Calculated properties

Crystal & Space group & Case & Method & Remark & Result \\
\hline
the reaction N2O* → NO* + N* on Rh(111) precovered with 1.3 hfac per nm² & - & 1.57 nm² cell, hfac: hexafluoroacetylacetonate & harmonic transition-state theory on optB88-vdW//rev-vdW-DF2 & the same calculation in rev-vdW-DF2 missed its lab check on clean surfaces' barriers & log10 k$_f$(200 °C) in s⁻¹ 9.8; log10 k$_f$(300 °C) in s⁻¹ 10.3; log10 k$_f$(400 °C) in s⁻¹ 10.6; lg(k$_{rev}$/s⁻¹) at 300 °C, site-normalised, unit coverages -5.3; log10 of the reactive sticking probability at 300 °C, assuming no blocking by the layer -1.1 \\
ordered Hf$_{0.5}$Zr$_{0.5}$O$_2$ & Pc & Ga atom occupying a Hf lattice site adjacent to a Si atom occupying a Hf lattice site, polar orthorhombic phase, Hf and Zr in alternate (001) planes, charge 0, spin 1/2, about C1 symmetry, nucleus: Zr with 7 O at 2.04 to 2.33 Å, 3.45 Å from the atom with the most spin & PBEsol on HSE06 geometries & a lower, rearranged state exists; the isotropic part is numerically unsure by about 3 MHz; the isotropic part lacks core polarization & ⁹¹Zr Fermi contact term A$_{iso}$ 4.73 MHz \\
aqueous conversion of [B(C2H3O2)2(OH)(H2O)] (tetrahedral, singlet, ligand bound by 2 carboxyl O) to [B(C2H3O2)(C2H4O2)(OH)2] (tetrahedral, singlet, ligand bound by 2 carboxyl O, protonated at carboxyl O) & - & balanced by liquid water; ligand, in any protonation state: acetate & LC-ωPBE-D3(BJ)/SMD//B3LYP-D4 with no outer waters & not checked against measurements & standard Gibbs energy change at 25 °C -4.5 kJ/mol \\
In-Ga-Zn oxide (amorphous, 1:3:6 metal atomic ratio) & - & O atom (neighbours Ga at 1.87 Å (which has 3 O), Zn at 1.88 Å (3 O), Zn at 2.10 Å (4 O), Zn at 2.23 Å (4 O); 4.03 Å from the defect) at an O vacancy holding one H (charge 0; as H on metal; the missing O was bonded to 2 Ga and 2 Zn; nearest metals Zn at 2.0 Å, Zn at 2.1 Å, Ga at 2.1 Å, Ga at 2.3 Å and Zn at 3.1 Å) & HSE06 on r2SCAN geometries & a learned potential made the glass; this form is never the stable one in HSE06 & s-orbital spin population in the atom's PAW sphere 0.005 electrons; p component of the local spin magnetization in the PAW sphere 0.061 electrons \\
In-Ga-Zn oxide (amorphous, 2:3:1 metal atomic ratio) & - & O atom (of a hydroxyl; neighbours Zn at 2.08 Å (which has 5 O), In at 2.23 Å (6 O), In at 2.28 Å (7 O); H at 0.973 Å; 0.97 Å from the defect) at interstitial H (charge +1; as a hydroxyl; nearest metals Zn at 2.5 Å, In at 2.7 Å, Zn at 2.7 Å, In at 2.8 Å and Ga at 3.1 Å), broadening width 1 eV, energies corrected to reproduce the experimental peak in ZnO & LAK with a full core hole on r2SCAN geometries & not checked against measurements; a learned potential made the glass; includes a lasting rearrangement of the glass & X-ray absorption cross-section σ at O K-edge peak 1 of 2 1.27 Mb; cross section at the 2nd of 2 maxima in the O K-edge NEXAFS 0.46 Mb \\
S at the coincidence interface of Ru(0001) with Ti(0001) & - & most stable interstitial site, one solute atom per 1.01 nm², matched at 16:13 surface cells, rotated by 13.9°, Ti strained by 2.2% and 2.2% & r2SCAN & not checked against measurements; an idealized interface, with no sites tried inside the Ti & energy of the segregated solute minus that of the solute on a substitutional site in bulk Ru -2.90 eV \\
amorphous InZnO_x (In/Zn = 5/1) & - & In atom (neighbours O at 2.15, 2.21, 2.21, 2.25, 2.28 and 2.32 Å; nearest metal Zn at 3.23 Å; 6.36 Å from the defect) at an O vacancy holding one H (charge 0; as H on metal; the missing O was bonded to 4 In; nearest metals In at 1.8 Å, In at 2.4 Å, In at 2.7 Å, In at 2.7 Å and Zn at 3.4 Å) & r2SCAN & not checked against measurements; a learned potential made the glass; it may ionize in a larger cell; this method's Ga and In couplings were 30 to 70% too small in two measured radicals; the isotropic part lacks core polarization; this form is never the stable one in HSE06 & isotropic hyperfine parameter a for In-115 65.4 MHz; weakest principal hyperfine coupling to the indium-115 nucleus 64.1 MHz; principal ¹¹⁵In hyperfine coupling constant of intermediate magnitude 64.1 MHz; ¹¹⁵In hyperfine coupling tensor principal component (largest in magnitude) 68.0 MHz \\
interstitial O in the Ru(0001) subsurface & - & least tightly bound of 9 adsorbed O per cell (15.7 per nm²), incorporated at its most favorable site 2.15 to 4.3 Å into the slab, with the others kept on the surface & RPBE on rescaled rev-vdW-DF2 geometries & the same calculation in rev-vdW-DF2 missed its lab check on pure metals & energy relative to adsorbed O 2.74 eV \\
amorphous In-Ga-Zn oxide (In:Ga:Zn = 1:4:1) & - & O atom (neighbours Ga at 1.80 Å (which has 4 O), Zn at 1.94 Å (4 O), In at 2.09 Å (5 O)), defect-free, quenched sample 5, 1 eV broadening, energy scale calibrated to ZnO's measured peak & r2SCAN with half a core hole & such values missed their lab check; a learned potential made the glass & onset energy of the oxygen K-edge NEXAFS spectrum at the 0.25 Mb level 532.09 eV; O K-edge XAS centroid (528–548 eV) 538.91 eV; photon energy of the 1st of 2 absorption maxima at the oxygen K edge 535.4 eV; photon energy of O K-edge absorption peak 2 of 2 537.9 eV \\
c-diindium trioxide & - & N atom occupying an O lattice site adjacent to an In-site vacancy, charge +1, spin 1/2, on the In site with 6 O at a mean 2.19 Å, about C1 symmetry, nucleus: In with 6 O at 2.12 to 2.30 Å, 3.04 Å from the atom with the most spin & r2SCAN on HSE06 geometries & this charge is never the stable one; the isotropic part lacks core polarization & Fermi contact hyperfine parameter a of ¹¹⁵In 156 MHz; ¹¹⁵In dipolar hyperfine coupling T (A∥ = A$_{iso}$ + 2T) 5.88 MHz \\
4H-carborundum & - & Sc atom occupying a Si lattice site adjacent to antisite Si on the C sublattice, 4H polytype, charge +4, Cs symmetry, atom: the defect's Si, with 4 C, 1 Sc and 3 Si as neighbours & PBEsol at r2SCAN's lattice & further local modes may be missing & ω$_E$ (stiffest axis, all other atoms clamped) 566 cm^-1 \\
TaC(110)/Pca2_1-Hf$_{0.5}$Zr$_{0.5}$O$_2$(001)/TaC(110) heterostructure under short-circuit boundary conditions & - & 8 cation planes (ordered alloy), rock-salt TaC under strain to fit the film, abrupt single-domain interfaces, polarization taken relative to cubic fluorite, planes counted from the interface P is pointing away from & r2SCAN+rVV10 & not checked against measurements & average cation Bader charge in cation layer 1 2.56 e; average cation Bader charge in cation layer 2 2.66 e; average cation Bader charge in cation layer 3 2.67 e; average cation Bader charge in cation layer 4 2.67 e; average cation Bader charge in cation layer 5 2.67 e; average cation Bader charge in cation layer 6 2.66 e \\